First-principles data

With MS0, we obtain for Hf2PtTe6 [#164] a density of states within about 0.2 eV of the Fermi level of 0.259 states/eV per atom.
Calculations on ordered Nb2In0.5Ga0.5C [#187] with r²SCAN yield a density of states within about 0.2 eV of the Fermi level of 0.433 states/eV per atom.
Calculations on SnVGe2 [#26] (cell parameters taken from SnSiGe2) with HSE yield a density of states within about 0.2 eV of the Fermi level of 0.437 states/eV per atom, a spin polarisation near the Fermi level of -38.95 % and a largest spin moment on one atom of 2.183 μB.
Calculations on Ca2AuPd [P4/mmm] with OFR2 yield a density of states within about 0.2 eV of the Fermi level of 0.449 states/eV per atom and a mean Fermi velocity of 6.717 10⁵ m/s.
Calculations on AgYScAl [#216] (cell parameters taken from MgYScAl) with HISS yield a density of states within about 0.2 eV of the Fermi level of 0.440 states/eV per atom and a mean Fermi velocity of 4.619 10⁵ m/s.
Calculations on CuYSn [P63mc] with LDA yield a density of states within about 0.2 eV of the Fermi level of 0.154 states/eV per atom.
With PBEsol+SOC, we obtain for Fe2GaC [#12] (remark: not the ground state) a density of states within about 0.2 eV of the Fermi level of 0.656 states/eV per atom, a largest spin moment on one atom of 1.085 μB and a largest orbital moment on one atom, in size of 0.015 μB.
Calculations on HfPbSi2CGe3 [#8] with GGA-PBEsol yield a density of states within about 0.2 eV of the Fermi level of 0.255 states/eV per atom, a shear modulus (Hill average) of 31.40 GPa, a Young's modulus (Hill average) of 81.73 GPa, a Poisson's ratio (Hill average) of 0.301, a longitudinal speed of sound in a polycrystal of 4.011 km/s and a transverse speed of sound in a polycrystal of 2.138 km/s.
With HSE03, we obtain for ScInTe2 [#194] a density of states within about 0.2 eV of the Fermi level of 0.039 states/eV per atom.
Calculations on CaRuGa2 [P4/mmm] with SCAN yield a density of states within about 0.2 eV of the Fermi level of 0.319 states/eV per atom and a mean Fermi velocity of 5.273 10⁵ m/s.
With HSE, we obtain for CuGaSe2 [#156] a density of states within about 0.2 eV of the Fermi level of 0.058 states/eV per atom.
Calculations on VSb2 [#140] with MS-B86bl yield a density of states within about 0.2 eV of the Fermi level of 0.692 states/eV per atom.
Calculations on TiTaWGa [#216] (cell parameters taken from TiTaWAl) with GGA-PBEsol (remark: doubtful: the average over energy may be far from the value at the Fermi level itself, and can even change the other way) yield a density of states within about 0.2 eV of the Fermi level of 0.407 states/eV per atom.
With GGA-PBEsol, we obtain for Zr2SnN [#194] a density of states within about 0.2 eV of the Fermi level of 0.424 states/eV per atom, a shear modulus (Hill average) of 77.20 GPa, a Young's modulus (Hill average) of 198.0 GPa, an elastic constant C11 of 232.8 GPa, an elastic constant C12 of 101.6 GPa and an elastic constant C13 of 109.2 GPa.
Calculations on Nb2Pd [#69] (under biaxial strain of -1% in the (100) plane) with GGA-PBEsol yield a density of states within about 0.2 eV of the Fermi level of 0.691 states/eV per atom, a mean Fermi velocity of 5.063 10⁵ m/s, an energy relative to the unstrained cell of 1.584 meV/atom and a mean in-plane stress, positive in tension of -1.494 GPa.
Calculations on CuAu2In [#123] with PBEsol+SOC yield a density of states within about 0.2 eV of the Fermi level of 0.294 states/eV per atom.
Calculations on ZrCdIn2 [#123] with GGA-PBEsol yield a density of states within about 0.2 eV of the Fermi level of 0.322 states/eV per atom, a shear modulus (Hill average) of 48.83 GPa, a Young's modulus (Hill average) of 124.3 GPa, an elastic constant C11 of 147.5 GPa, an elastic constant C12 of 62.08 GPa and an elastic constant C13 of 61.13 GPa.
Calculations on ordered ScW0.5Mo0.5 [#99] with r²SCAN yield a density of states within about 0.2 eV of the Fermi level of 0.716 states/eV per atom, a mean Fermi velocity of 3.465 10⁵ m/s, a Drude plasma energy (mean over directions) of 3.670 eV, a Drude plasma energy (in the basal plane) of 4.140 eV, a Drude plasma energy (along c) of 2.473 eV and a resistivity times mean free path, ρλ (mean over directions) of 15.20 10⁻¹⁶ Ω m².
With HSE, we obtain for Cr3Si-type Nb3Si (-0.5% [110] uniaxial strain) (remark: doubtful: the cells may differ in a second way, such as a distortion that only some of them made, so their differences needn't come from the stated change) a density of states within about 0.2 eV of the Fermi level of 0.848 states/eV per atom, an energy relative to the unstrained cell of -3.225 meV/atom and a uniaxial stress, positive in tension of -0.214 GPa.
Calculations on Pd2NiSn [Fm-3m] (on the lattice of Pd2AgSn) with v2-sregTM yield a density of states within about 0.2 eV of the Fermi level of 0.689 states/eV per atom, a mean Fermi velocity of 5.174 10⁵ m/s and a largest spin moment on one atom of 0.004 μB.
With optB88-vdW, we obtain for TiPt2S2Se4 [#156] (at 4 gigapascals) a density of states within about 0.2 eV of the Fermi level of 0.269 states/eV per atom.
Calculations on PtZn2 [#164] (cell parameters taken from PtAu2) with r²SCAN yield a density of states within about 0.2 eV of the Fermi level of 0.443 states/eV per atom and a mean Fermi velocity of 7.600 10⁵ m/s.
With LDA+U+SOC, we obtain for EuAg4Sb2 [R-3m] a density of states within about 0.2 eV of the Fermi level of 0.192 states/eV per atom, a largest spin moment on one atom of 6.702 μB and a largest orbital moment on one atom, in size of 0.028 μB.
With HISS, we obtain for La2Al3Sn [Pmm2] a density of states within about 0.2 eV of the Fermi level of 0.320 states/eV per atom.
With r2SCAN+SOC, we obtain for D022 TaPt3 [I4/mmm] (on the lattice of VPt3) a density of states within about 0.2 eV of the Fermi level of 0.356 states/eV per atom.
Calculations on AlB2-type CaSi2 with PBEsol+U yield a density of states within about 0.2 eV of the Fermi level of 0.524 states/eV per atom and a mean Fermi velocity of 6.672 10⁵ m/s.
With rVV10, we obtain for Ta2CAs [#160] a density of states within about 0.2 eV of the Fermi level of 0.475 states/eV per atom and a mean Fermi velocity of 5.440 10⁵ m/s.
Calculations on AuPt3 [#139] with AM05 yield a density of states within about 0.2 eV of the Fermi level of 1.398 states/eV per atom and a mean Fermi velocity of 3.208 10⁵ m/s.
With LDA, we obtain for HfMnCuRh [#216] (cell parameters taken from HfMnIrRh) a density of states within about 0.2 eV of the Fermi level of 0.839 states/eV per atom, a mean Fermi velocity of 3.656 10⁵ m/s, a spin polarisation near the Fermi level of -14.58 % and a largest spin moment on one atom of 3.405 μB.
With LDA, we obtain for Ca2ZnNi2 [Immm] (+1.6% biaxial strain in the (100) plane) a density of states within about 0.2 eV of the Fermi level of 0.518 states/eV per atom.
Calculations on VPd [Pmma] with r²SCAN yield a density of states within about 0.2 eV of the Fermi level of 1.190 states/eV per atom and a mean Fermi velocity of 2.893 10⁵ m/s.
With HSEsol, we obtain for PbSTe [#186] (cell parameters taken from SnSTe) a density of states within about 0.2 eV of the Fermi level of 0.750 states/eV per atom.